Simulation summary

With optB88-vdW//rev-vdW-DF2, we obtain for the decomposition of surface-bound CH2C(C)C(CH2)CH2 to surface-bound CH2C(C)C(CH)CH2 and hydrogen adatom on Ru(10-15) (remark: not checked against measurements) an energy change of the surface reaction, each species adsorbed on its own of -0.15 eV.

Calculations on the SiH2Cl* → SiHCl* + H* step on the Si-terminated PtSi(011) slab (axes b < a < c) with rev-vdW-DF2 (remark: not checked against measurements) yield an energy change of the surface reaction, each species adsorbed on its own of -0.33 eV.

Calculations on the Al(CH3)F* fragmentation step giving AlF* + CH3* on an IrAl(110) slab with an Al/Ir mixed termination with RPBE//rev-vdW-DF2 (remark: this method puts whole depositions too far uphill) yield an energy change of the surface reaction, each species adsorbed on its own of 0.09 eV.

Calculations on the reaction Mo((CH3)3CN)(N(CH3)2)2* → Mo((CH3)3CN)(N(CH3)2)* + N(CH3)2* on Mo(321) with rev-vdW-DF2 (remark: this method puts whole depositions too far uphill; a ligand is bound by another atom than usual) yield an energy change of the surface reaction, each species adsorbed on its own of -1.32 eV.

Calculations on the reaction Sn-O-H* + Hf(NMe2)4 → Sn-O-Hf(NMe2)3* + HNMe2 (next cycle's ligand exchange; following O-H* + SnCl4 → O-SnCl3* + HCl and then O-SnCl3* + H2O → O-SnCl2(OH)* + HCl and then O-SnCl2(OH)* + H2O → O-SnCl(OH)2* + HCl and then O-SnCl(OH)2* + H2O → O-Sn(OH)3* + HCl; the grafted Sn is bonded to one O and one OH of the surface) on α-cristobalite SiO2(101) with 4.9 single silanols per nm² (1.63 nm² cell) with r2SCAN+rVV10 (remark: not checked against measurements; other bonds change too) yield a reaction energy after desorption of the gaseous product, relative to the separated reactants of -1.65 eV, a pre-desorption reaction energy, from separated reactants to adsorbed products of -3.27 eV and an energy cost of desorbing the gaseous product from the surface of 1.62 eV.

With r2SCAN+rVV10//rev-vdW-DF2, we obtain for CCCC* dissociation into CCC* and C* on Ir(211) (remark: not checked against measurements) an energy change of the surface reaction, each species adsorbed on its own of -0.26 eV.

Calculations on the reaction Mo((CH3)3CNH)((CH3)3CN)(NH2)* + H* → Mo((CH3)3CN)(NH2)* + (CH3)3CNH2* on Mo/N-terminated β-Mo2N(001) with rev-vdW-DF2 (remark: this method puts whole depositions too far uphill; the program warned about an electronic state) yield an energy change of the surface reaction, each species adsorbed on its own of 0.16 eV.

Calculations on the reaction [C5H9O2]* + HfCl4 → Cl* + [C5H9O2]HfCl3 at a full inhibitor layer of pivalic acid (bound by tBuCOOH + NH2* → C5H9O2* + NH3; 3.4 per nm²), less one molecule per cell, on a-Si3N4 slab terminated by NH2 (4.3 nm⁻²) and NH (4.3 nm⁻²) (in-plane cell area 1.16 nm²) with ωB97M-V//r2SCAN+rVV10 (remark: not checked against measurements; its edge-sharing tetrahedra may be unusually reactive; one patch of a glass that a learned potential made; the slab has a lower form) yield a ΔE_rxn (separated reactants → adsorbed products) of -0.89 eV and an overall energy change of reaction from isolated reactants to isolated products of 0.15 eV.

With rev-vdW-DF2//r2SCAN+rVV10, we obtain for the reaction O-[C4H12NSi]* + MoO2Cl2 → O-MoOCl2(O[C4H12NSi])* at a full inhibitor layer of bis(dimethylamino)dimethylsilane (bound by SiMe2(NMe2)2 + H* → SiC4H12N* + C2H7N; 2.3 per nm²), less one molecule per cell, on hydroxylated m-ZrO2(-111) with 4.5 bridging OH/nm² (in-plane cell area 1.33 nm²) (remark: not checked against measurements; other bonds change too) a ΔE_rxn (separated reactants → adsorbed products) of -0.51 eV.

Calculations on the reaction HCO* → CH* + O* on Si-terminated MnP-type RhSi(011) (axes b < a < c) with optB88-vdW//rev-vdW-DF2 (remark: not checked against measurements) yield an energy change of the surface reaction, each species adsorbed on its own of 0.69 eV.

Calculations on the reaction Ru(tmm)(CO)3 → C7H5O3Ru* + H* (by C-H scission, with the H going to the surface's N; Ru(tmm)(CO)3 = tricarbonyl(trimethylenemethane)ruthenium) on clean TiN(100) surface (in-plane cell area 1.16 nm²) with rev-vdW-DF2//r2SCAN+rVV10 (remark: not checked against measurements) yield a ΔE_rxn (separated reactants → adsorbed products) of 0.39 eV.

Calculations on the reaction CH2NH2* → CHNH2* + H* on Si-terminated tetragonal WSi2(112) with optB88-vdW//rev-vdW-DF2 (remark: not checked against measurements; the surface itself rearranges) yield an energy change of the surface reaction, each species adsorbed on its own of 0.24 eV.